| Formula | Symmetry | System | Theory | Remark | Result |
|---|---|---|---|---|---|
| ditantalum silicide | I4/mcm, no. 140 | 0.2 atomic percent excess tantalum | r²SCAN + dilute-defect thermodynamics | this method missed its lab check on diffusion in compounds | effective activation energy at 300 °C of diffusion by the Ta vacancy, formation plus migration (in the basal plane) 6.87 eV; effective activation energy at 300 °C of diffusion by the divacancy, formation plus migration (in the basal plane) 5.75 eV; effective activation energy at 300 °C of diffusion by the Ta interstitial, formation plus migration (in the basal plane) 7.92 eV |
| 2H-tungsten disulfide | P6_3/mmc, no. 194 | H_i–C_S, 2H polytype, at the measured lattice, charge -1, atom: W with 1 C at 2.11 Å and 5 S at 2.40 to 2.41 Å, 2.1 Å from the defect | r2SCAN | - | Bader charge of W (ground state) 1.43 e; change in the Bader charge of W (from the perfect crystal) 0.05 e |
| gas-phase reaction Sb(OEt)3 + H2O → Sb(OH)(OEt)2 + EtOH | - | - | CCSD(T)//PBE0-D3(BJ) | not checked against measurements | reaction enthalpy at 298 K 6.1 kJ/mol |
| the product complex of the gas-phase ligand exchange RhCl(CO)2 + AlI3 → RhI(CO)2 + AlClI2 | - | singlet | PW6B95-D3(BJ)//ωB97X-D3(BJ) | not checked against measurements | enthalpy at 298 K relative to the separated reactants -226.4 kJ/mol |
| antipolar o-Hf0.5Zr0.5O2 (Pbca) with 6.25% Ga cation substitution compensated by 1.56% vacancies on the O sublattice | - | polar-phase (111) in-plane lattice, ε_∥ = -3%, this phase in its lowest-energy epitaxial orientation, single quasirandom Hf15Zr15Ga2O63 supercell | r²SCAN+rVV10 | - | volume per cation site 32.06 Å³; mean in-plane stress (positive if tensile) -12.1 GPa |
| clean (001)-oriented C54 TiSi2 surface | - | surface Ti atom (bonded to 7 Si, and to Ga and C of the adsorbate; level with the adsorbate-free surface's top heavy atom) beside reacted GaMe3 (split into C2H6Ga (on Si and Ti) and CH3 (on Si and Ti)), 0.64 nm⁻² coverage | r²SCAN ΔSCF on r²SCAN+rVV10 geometries | its lab check passed, but had no case like this; the thin slab distorts; the surface is metastable, as it has a lower form; its calibration, in a metal, may not carry over; other products may be lower | core-level Ti 2p3/2 binding energy (from the Fermi level, calibrated to one measured line) 453.97 eV |
| amorphous mixed oxide of indium, gallium and zinc in the atomic proportions 1:2:1 | - | Ga atom (bonded to 4 O; 3.06 Å from the defect) at interstitial H (charge -1; as H on metal; nearest metals Ga at 1.6 Å, Zn at 2.1 Å, Ga at 2.7 Å, Ga at 3.1 Å and Ga at 3.2 Å) | r2SCAN | such values missed their lab check; a learned potential made the glass; usually not the lowest form at this charge; includes a lasting rearrangement of the glass; the sign means little, as η is near 1 | quadrupole coupling C_Q of ⁷¹Ga -13.5 MHz; field-gradient asymmetry η 0.96 |
| gas-phase dissociation MoO2(OEt) → MoO(OEt) + O | - | - | ωB97M-V//ωB97X-D3(BJ) | not checked against measurements | bond dissociation energy at 0 K 6.19 eV |